Computed values

[scalar-relativistic r2SCAN] isolated system of one neutral hydrogen atom and one neutral palladium atom, different orbitals for different spins, lowest state found: ⟨S²⟩ at 1.2 Å = 0.75, ⟨S²⟩ at 1.3 Å = 0.75
[scalar-relativistic r2SCAN] an isolated pair of neutral Fe and Ir atoms, lowest electronic state found, spin-unrestricted: ⟨S²⟩ at 1.3 Å = 0.75, ⟨S²⟩ at 1.4 Å = 0.76, ⟨S²⟩ at 1.5 Å = 8.79, ⟨S²⟩ at 1.6 Å = 8.80, ⟨S²⟩ at 1.8 Å = 8.82, ⟨S²⟩ at 2 Å = 8.82
[scalar-relativistic r2SCAN] an isolated pair of neutral Ar and Rb atoms, lowest electronic state found, spin-unrestricted: ⟨S²⟩ at 0.2 Å = 0.75, ⟨S²⟩ at 0.25 Å = 0.75, ⟨S²⟩ at 0.3 Å = 0.75, ⟨S²⟩ at 0.35 Å = 0.75, ⟨S²⟩ at 0.4 Å = 0.75, ⟨S²⟩ at 0.45 Å = 0.75
[scalar-relativistic r2SCAN] isolated system of one neutral yttrium atom and one neutral mercury atom, different orbitals for different spins, lowest state found: ⟨S²⟩ at 0.35 Å = 0.75, ⟨S²⟩ at 0.4 Å = 3.76, ⟨S²⟩ at 0.45 Å = 8.76, ⟨S²⟩ at 0.5 Å = 8.75, ⟨S²⟩ at 0.6 Å = 8.75, ⟨S²⟩ at 0.7 Å = 3.76
[scalar-relativistic r2SCAN] isolated system of one neutral beryllium atom and one neutral ruthenium atom, different orbitals for different spins, lowest state found: ⟨S²⟩ at 0.125 Å = 0.00, ⟨S²⟩ at 0.15 Å = 0.00, ⟨S²⟩ at 0.2 Å = 0.00, ⟨S²⟩ at 0.25 Å = 0.00, ⟨S²⟩ at 0.3 Å = 0.00, ⟨S²⟩ at 0.35 Å = 0.00
[scalar-relativistic r2SCAN] isolated system of one neutral arsenic atom and one neutral gold atom, different orbitals for different spins, lowest state found: ⟨S²⟩ at 0.35 Å = 2.12, ⟨S²⟩ at 0.4 Å = 0.00, ⟨S²⟩ at 0.45 Å = 0.00, ⟨S²⟩ at 0.5 Å = 0.00, ⟨S²⟩ at 0.6 Å = 0.00, ⟨S²⟩ at 0.7 Å = 0.00
[scalar-relativistic r2SCAN] an isolated pair of neutral Tc and Au atoms, lowest electronic state found, spin-unrestricted: ⟨S²⟩ at 0.4 Å = 6.02, ⟨S²⟩ at 0.45 Å = 6.00, ⟨S²⟩ at 0.5 Å = 2.03, ⟨S²⟩ at 0.6 Å = 2.06, ⟨S²⟩ at 0.7 Å = 2.06, ⟨S²⟩ at 0.8 Å = 6.01
[scalar-relativistic r2SCAN] isolated system of one neutral yttrium atom and one neutral lead atom, different orbitals for different spins, lowest state found: ⟨S²⟩ at 2.4 Å = 1.20, ⟨S²⟩ at 2.6 Å = 1.15
[scalar-relativistic r2SCAN] isolated system of one neutral beryllium atom and one neutral lead atom, different orbitals for different spins, lowest state found: ⟨S²⟩ at 1 Å = 2.01, ⟨S²⟩ at 1.1 Å = 2.01, ⟨S²⟩ at 1.2 Å = 2.01, ⟨S²⟩ at 1.3 Å = 2.02, ⟨S²⟩ at 1.4 Å = 2.05, ⟨S²⟩ at 1.5 Å = 2.08
[scalar-relativistic r2SCAN] isolated system of one neutral calcium atom and one neutral yttrium atom, different orbitals for different spins, lowest state found: ⟨S²⟩ at 1.2 Å = 3.76, ⟨S²⟩ at 1.3 Å = 3.76, ⟨S²⟩ at 1.4 Å = 3.76, ⟨S²⟩ at 1.5 Å = 3.76, ⟨S²⟩ at 1.6 Å = 3.76, ⟨S²⟩ at 1.8 Å = 3.78
[scalar-relativistic r2SCAN] an isolated pair of neutral Ga and Tl atoms, lowest electronic state found, spin-unrestricted: ⟨S²⟩ at 0.8 Å = 0.00, ⟨S²⟩ at 0.9 Å = 0.00, ⟨S²⟩ at 1 Å = 2.01, ⟨S²⟩ at 1.1 Å = 2.01, ⟨S²⟩ at 1.2 Å = 2.01, ⟨S²⟩ at 1.3 Å = 2.01
[scalar-relativistic r2SCAN] isolated system of one neutral argon atom and one neutral yttrium atom, different orbitals for different spins, lowest state found: ⟨S²⟩ at 1.2 Å = 3.76, ⟨S²⟩ at 1.3 Å = 0.76, ⟨S²⟩ at 1.4 Å = 0.76, ⟨S²⟩ at 1.5 Å = 0.76, ⟨S²⟩ at 1.6 Å = 0.76, ⟨S²⟩ at 1.8 Å = 0.78
[scalar-relativistic r2SCAN] an isolated pair of neutral F and La atoms, lowest electronic state found, spin-unrestricted: ⟨S²⟩ at 1.2 Å = 0.82, ⟨S²⟩ at 1.3 Å = 0.80, ⟨S²⟩ at 1.4 Å = 0.77, ⟨S²⟩ at 1.5 Å = 0.76, ⟨S²⟩ at 1.6 Å = 0.77
[scalar-relativistic r2SCAN] isolated system of one neutral arsenic atom and one neutral xenon atom, different orbitals for different spins, lowest state found: ⟨S²⟩ at 0.7 Å = 3.76, ⟨S²⟩ at 0.8 Å = 0.77, ⟨S²⟩ at 0.9 Å = 0.76, ⟨S²⟩ at 1 Å = 0.76, ⟨S²⟩ at 1.1 Å = 0.76, ⟨S²⟩ at 1.2 Å = 0.76
[scalar-relativistic r2SCAN] an isolated pair of neutral He and Ga atoms, lowest electronic state found, spin-unrestricted: ⟨S²⟩ at 1.3 Å = 0.76, ⟨S²⟩ at 1.4 Å = 0.76, ⟨S²⟩ at 1.5 Å = 0.76, ⟨S²⟩ at 1.6 Å = 0.76, ⟨S²⟩ at 1.8 Å = 0.76, ⟨S²⟩ at 2 Å = 0.76
[scalar-relativistic r2SCAN] isolated system of one neutral zinc atom and one neutral tin atom, different orbitals for different spins, lowest state found: ⟨S²⟩ at 2.2 Å = 2.01, ⟨S²⟩ at 2.4 Å = 2.01
[scalar-relativistic r2SCAN] isolated system of one neutral lithium atom and one neutral gallium atom, different orbitals for different spins, lowest state found: ⟨S²⟩ at 2.2 Å = 2.01
[scalar-relativistic r2SCAN] an isolated pair of neutral Fe and Cs atoms, lowest electronic state found, spin-unrestricted: ⟨S²⟩ at 0.7 Å = 0.76, ⟨S²⟩ at 0.8 Å = 0.75, ⟨S²⟩ at 0.9 Å = 0.75, ⟨S²⟩ at 1 Å = 0.75, ⟨S²⟩ at 1.1 Å = 0.75, ⟨S²⟩ at 1.2 Å = 0.75
[scalar-relativistic r2SCAN] isolated system of one neutral lithium atom and one neutral iridium atom, different orbitals for different spins, lowest state found: ⟨S²⟩ at 0.125 Å = 0.00, ⟨S²⟩ at 0.15 Å = 0.00, ⟨S²⟩ at 0.2 Å = 0.00, ⟨S²⟩ at 0.25 Å = 0.00, ⟨S²⟩ at 0.3 Å = 0.00, ⟨S²⟩ at 0.35 Å = 0.00
[scalar-relativistic r2SCAN] isolated system of one neutral oxygen atom and one neutral lutetium atom, different orbitals for different spins, lowest state found: ⟨S²⟩ at 1.1 Å = 0.75, ⟨S²⟩ at 1.2 Å = 0.75, ⟨S²⟩ at 1.3 Å = 0.75, ⟨S²⟩ at 1.4 Å = 0.75, ⟨S²⟩ at 1.5 Å = 0.75
[scalar-relativistic r2SCAN] isolated system of one neutral cobalt atom and one neutral krypton atom, different orbitals for different spins, lowest state found: ⟨S²⟩ at 0.25 Å = 0.75, ⟨S²⟩ at 0.3 Å = 0.75, ⟨S²⟩ at 0.35 Å = 0.75, ⟨S²⟩ at 0.4 Å = 8.75, ⟨S²⟩ at 0.45 Å = 8.75, ⟨S²⟩ at 0.5 Å = 0.76
[scalar-relativistic r2SCAN] isolated system of one neutral nickel atom and one neutral cesium atom, different orbitals for different spins, lowest state found: ⟨S²⟩ at 2.2 Å = 0.76
[scalar-relativistic r2SCAN] isolated system of one neutral lithium atom and one neutral krypton atom, different orbitals for different spins, lowest state found: ⟨S²⟩ at 0.1 Å = 0.76, ⟨S²⟩ at 0.125 Å = 0.76, ⟨S²⟩ at 0.15 Å = 0.76, ⟨S²⟩ at 0.2 Å = 0.76, ⟨S²⟩ at 0.25 Å = 0.76, ⟨S²⟩ at 0.3 Å = 0.76
[scalar-relativistic r2SCAN] an isolated pair of neutral Co and Mo atoms, lowest electronic state found, spin-unrestricted: ⟨S²⟩ at 0.6 Å = 8.76, ⟨S²⟩ at 0.7 Å = 3.78, ⟨S²⟩ at 0.8 Å = 3.80, ⟨S²⟩ at 0.9 Å = 3.81, ⟨S²⟩ at 1 Å = 3.81, ⟨S²⟩ at 1.1 Å = 3.79